{"compound": "Ga-Zn-O in the amorphous phase (Ga:Zn at. ratio 2:1)", "system": "O atom (bonded to 2 Ga and 1 Zn; 3.33 Å from the defect) at interstitial H (charge -1; as a hydroxyl; nearest metals Ga at 2.4 Å, Zn at 2.5 Å, Zn at 2.6 Å, Zn at 2.6 Å and Ga at 2.7 Å)", "method": "HSE06 on r2SCAN geometries", "remark": "such values missed their lab check; a learned potential made the glass; metals trap two of the electrons; includes a lasting rearrangement of the glass", "NQCC C_Q for ¹⁷O [MHz]": 5.52}
{"compound": "In-Zn-O in the amorphous phase (In:Zn at. ratio 1:2)", "system": "O atom (bonded to 2 In and 2 Zn; 3.00 Å from the defect) at an O vacancy (charge +2; the missing O was bonded to 1 In and 3 Zn; nearest metals Zn at 2.1 Å, Zn at 2.3 Å, In at 2.6 Å, Zn at 2.9 Å and Zn at 2.9 Å)", "method": "r²SCAN", "remark": "such values missed their lab check; a learned potential made the glass; the sign means little, as η is near 1", "NQCC C_Q for ¹⁷O [MHz]": 2.60, "EFG asymmetry parameter η": 0.95}
{"compound": "amorphous In-Ga-Zn oxide (In:Ga:Zn = 1:4:1)", "system": "O atom (bonded to 1 In, 2 Ga and 1 Zn at 1.98 to 2.22 Å), defect-free, quenched sample 4", "method": "LAK on r2SCAN geometries", "remark": "such values missed their lab check; a learned potential made the glass", "NQCC C_Q for ¹⁷O [MHz]": 3.18}
{"compound": "amorphous indium gallium zinc oxide with an atomic ratio of In:Ga:Zn = 3:1:1", "system": "O atom (neighbours In at 2.08 Å (which has 5 O), In at 2.20 Å (6 O), In at 2.22 Å (5 O), In at 2.34 Å (5 O); 2.47 Å from the defect) at an O vacancy (charge +2; the missing O was bonded to 3 In and 1 Zn; nearest metals In at 2.2 Å, In at 2.4 Å, Zn at 2.7 Å, In at 2.7 Å and Zn at 2.9 Å)", "method": "HSE06 on r2SCAN geometries", "remark": "such values missed their lab check; a learned potential made the glass", "NQCC C_Q for ¹⁷O [MHz]": -2.47, "EFG asymmetry parameter η": 0.20}
{"compound": "In-Zn-O in the amorphous phase (In:Zn at. ratio 1:1)", "system": "O atom (bonded to 2 In and 1 Zn; 3.37 Å from the defect) at an O vacancy with one H 4.6 Å away (charge -1; as H on metal; the missing O was bonded to 3 In and 1 Zn; the metals nearest to the vacant site are In at 1.7 Å, In at 2.3 Å, In at 2.5 Å, In at 2.5 Å and Zn at 3.5 Å)", "method": "r²SCAN", "remark": "such values missed their lab check; a learned potential made the glass; it may ionize in a larger cell; metals trap two of the electrons, and in HSE06 such forms are almost never as stable as charge +1", "NQCC C_Q for ¹⁷O [MHz]": 3.94, "EFG asymmetry parameter η": 0.48}
{"compound": "amorphous indium gallium zinc oxide with an atomic ratio of In:Ga:Zn = 5:1:3", "system": "O atom (bonded to 3 In; to 4 In without the defect; 3.01 Å from the defect) at an O vacancy (charge +2; the missing O was bonded to 2 In and 2 Zn; nearest metals Zn at 2.4 Å, In at 2.6 Å, Zn at 2.6 Å, In at 2.7 Å and In at 3.3 Å)", "method": "HSE06 on r2SCAN geometries", "remark": "such values missed their lab check; a learned potential made the glass; includes a lasting rearrangement of the glass", "NQCC C_Q for ¹⁷O [MHz]": 5.10}
{"compound": "In-Zn-O in the amorphous phase (In:Zn at. ratio 2:1)", "system": "O atom (bonded to 3 In and 1 Zn; 2.89 Å from the defect) at an O vacancy with one H 3.1 Å away (charge -1; as H on metal; the missing O was bonded to 3 In; the metals nearest to the vacant site are In at 1.5 Å, In at 2.1 Å, In at 2.4 Å, Zn at 2.4 Å and In at 3.6 Å)", "method": "LAK on r2SCAN geometries", "remark": "such values missed their lab check; a learned potential made the glass; it may ionize in a larger cell; metals trap two of the electrons, and in HSE06 such forms are almost never as stable as charge +1; includes a lasting rearrangement of the glass", "NQCC C_Q for ¹⁷O [MHz]": 2.69}
{"compound": "In-Ga-O in the amorphous phase (In:Ga at. ratio 1:5)", "system": "O atom (bonded to 1 In and 2 Ga; 3.97 Å from the defect) at interstitial H (charge -1; as H on metal; nearest metals Ga at 1.7 Å, In at 1.8 Å, Ga at 2.3 Å, In at 2.8 Å and Ga at 3.6 Å)", "method": "HSE06 on r2SCAN geometries", "remark": "such values missed their lab check; a learned potential made the glass; usually not the lowest form at this charge", "NQCC C_Q for ¹⁷O [MHz]": 6.01}
{"compound": "amorphous indium gallium zinc oxide with an atomic ratio of In:Ga:Zn = 2:1:3", "system": "O atom (bonded to 2 In and 1 Zn at 1.97 to 2.13 Å), quenched structure 6, no defects", "method": "LAK on r2SCAN geometries", "remark": "such values missed their lab check; a learned potential made the glass", "NQCC C_Q for ¹⁷O [MHz]": 5.30}
{"compound": "Ga-Zn-O in the amorphous phase (Ga:Zn at. ratio 1:2)", "system": "O atom (bonded to 1 Ga and 2 Zn; 1.89 Å from the defect) at interstitial H (charge +1; as a hydroxyl; nearest metals Ga at 2.5 Å, Zn at 2.5 Å, Zn at 2.8 Å, Ga at 3.0 Å and Zn at 3.3 Å)", "method": "HSE06 on r2SCAN geometries", "remark": "such values missed their lab check; a learned potential made the glass; includes a lasting rearrangement of the glass", "NQCC C_Q for ¹⁷O [MHz]": 4.02}
{"compound": "amorphous indium gallium zinc oxide with an atomic ratio of In:Ga:Zn = 3:2:1", "system": "O atom (bonded to 2 In and 2 Ga; to 1 In and 2 Ga without the defect; 3.25 Å from the defect) at an O vacancy with one H 6.8 Å away (charge +1; as H on metal; the missing O was bonded to 2 In, 1 Ga and 1 Zn; the metals nearest to the vacant site are Zn at 1.9 Å, In at 1.9 Å, Ga at 2.3 Å, In at 2.5 Å and In at 3.4 Å)", "method": "LAK on r2SCAN geometries", "remark": "such values missed their lab check; a learned potential made the glass; includes a lasting rearrangement of the glass; the sign means little, as η is near 1", "NQCC C_Q for ¹⁷O [MHz]": 2.82}
{"compound": "In-Zn-O in the amorphous phase (In:Zn at. ratio 5:1)", "system": "O atom (bonded to 2 In and 2 Zn; 3.82 Å from the defect) at two interstitial H from a split H2 (charge 0; as one H on metal and a hydroxyl; the metals nearest to either H are In at 1.8 Å, Zn at 2.3 Å, In at 2.6 Å, In at 2.8 Å and In at 3.2 Å)", "method": "r²SCAN", "remark": "such values missed their lab check; a learned potential made the glass", "NQCC C_Q for ¹⁷O [MHz]": 1.56, "EFG asymmetry parameter η": 0.82}